Computed values

Task: estimate the GGA-PBEsol result for sulfur replacing carbon in β-SiC (in the q = +2 charge state).
Answer: distance from S to Si (the 4 nearest Si) 2.18 Å and stretching force constant between S and Si (the 4 nearest Si) 8.7 eV/Å²